DFT-PBE gives ScPdPtGa [F-43m] a density of 10.55 g/cm³, an energy above competing phases of 8 meV/atom, a cohesive energy of 4.93 eV/atom and a states at Fermi level of 0.49 per eV per atom. DFT-r2SCAN predicts that AlBiO4 [I4_1md, no. 109] has a density of 7.39 g/cm³, an energy above competing phases of 97 meV/atom and a cohesive energy of 4.72 eV/atom. r2SCAN+U gives Ca3FeO5 [Immm, no. 71] a density of 3.77 g/cm³, an energy above competing phases of 90 meV/atom and a states at Fermi level of 0.19 per eV per atom. r2SCAN+rVV10 gives AuSnY [R3m, no. 160] a density of 9.39 g/cm³, an energy above competing phases of 41 meV/atom, a cohesive energy of 4.80 eV/atom and a states at Fermi level of 0.11 per eV per atom. DFT-HSE06 gives LiS2Tm [R-3m, no. 166] a density of 5.08 g/cm³ and an energy above competing phases of -59 meV/atom. In the lab, ClHg2O (C2/c) shows a density of 9.31 g/cm³ (terlinguaite, X-ray). r2SCAN+rVV10 gives terlinguaite (ClHg2O) a density of 9.28 g/cm³, an energy above competing phases of -7 meV/atom and a cohesive energy of 2.01 eV/atom. DFT-r2SCAN predicts that H5Na2Rh [Fmm2, no. 42] has a density of 2.68 g/cm³ and a cohesive energy of 2.62 eV/atom. DFT-PBEsol gives Li3Mo6N8 [R-3m] a density of 6.81 g/cm³ and a states at Fermi level of 0.25 per eV per atom. In the lab, BaS3Ta (P63/mmc) shows a density of 5.8 g/cm³ (hexagonal, BaVS3 type). HSEsol gives BaS3Ta [P6_3/mmc, no. 194] a density of 6.06 g/cm³ and an energy above competing phases of -7 meV/atom. r2SCAN+rVV10 gives BiO4Os [C2/c, no. 15] a density of 10.34 g/cm³, an energy above competing phases of -22 meV/atom and a cohesive energy of 5.05 eV/atom. r2SCAN+rVV10 predicts that Cd2Si2SbAs3 [C2] has a density of 5.18 g/cm³, an energy above competing phases of 35 meV/atom and a cohesive energy of 3.15 eV/atom. DFT-PBE gives Cl4Li2V [Imma, no. 74] a density of 2.42 g/cm³, an energy above competing phases of 22 meV/atom and a cohesive energy of 3.62 eV/atom. DFT-r2SCAN predicts that ThNi3Pt2 [P6/mmm] has a density of 14.17 g/cm³, an energy above competing phases of 11 meV/atom, a cohesive energy of 5.88 eV/atom and a states at Fermi level of 0.78 per eV per atom. r2SCAN+rVV10 gives O5SeU [P2_1/m, no. 11] a density of 6.36 g/cm³, an energy above competing phases of -28 meV/atom and a cohesive energy of 5.51 eV/atom. DFT-PBE gives TcN [P42/mmc] a density of 8.32 g/cm³, an energy above competing phases of 446 meV/atom, a cohesive energy of 5.74 eV/atom and a states at Fermi level of 0.74 per eV per atom. DFT-r2SCAN gives BaPd [Pnma, no. 62] a density of 6.62 g/cm³, an energy above competing phases of 23 meV/atom, a cohesive energy of 3.63 eV/atom and a states at Fermi level of 0.16 per eV per atom. DFT-r2SCAN gives HgIr2S4 [Fd-3m, no. 227] a density of 8.82 g/cm³, an energy above competing phases of -25 meV/atom and a cohesive energy of 4.26 eV/atom. Measurements on Cs2O3Zr (Cmcm) find a density of 5.2 g/cm³ (orthorhombic, theoretical (X-ray) density). r2SCAN+rVV10 gives Cs2O3Zr [Cmcm, no. 63] a density of 5.27 g/cm³, an energy above competing phases of -82 meV/atom and a cohesive energy of 5.41 eV/atom. r2SCAN+rVV10 predicts that O7Pb3Rb2 [P2/m, no. 10] has a density of 6.92 g/cm³, an energy above competing phases of 79 meV/atom and a cohesive energy of 3.78 eV/atom. DFT-r2SCAN gives Na3Mn3BiP2 [C2/m] a density of 4.38 g/cm³, an energy above competing phases of 27 meV/atom and a cohesive energy of 3.01 eV/atom. r2SCAN+D4 gives Al2Te6Zr [Pm, no. 6] a density of 4.90 g/cm³, an energy above competing phases of 112 meV/atom and a states at Fermi level of 0.26 per eV per atom. r2SCAN+rVV10 gives AsCoTe [P2_13, no. 198] a density of 8.18 g/cm³, an energy above competing phases of 30 meV/atom and a cohesive energy of 3.74 eV/atom. DFT-HSE06 predicts that PPtY [P6_3/mmc, no. 194] has a density of 9.26 g/cm³ and an energy above competing phases of 12 meV/atom. Experimentally, CPu (Fm-3m) has a density of 13.58 g/cm³ (crystalline density, substoichiometric in carbon). DFT-r2SCAN predicts that CPu [I4/mmm, no. 139] has a density of 13.27 g/cm³, a cohesive energy of 5.51 eV/atom and a states at Fermi level of 1.02 per eV per atom.